Calculations on Al3 B3 Ga1 In1 N8 (Pm, #6) with WC (remark: doubtful: it includes the strain energy of another functional's geometry) yield an excess enthalpy over a mechanical mixture of Pm Ga2Al3B3N8 and Pm In2Al3B3N8 of 13.11 meV atom⁻¹.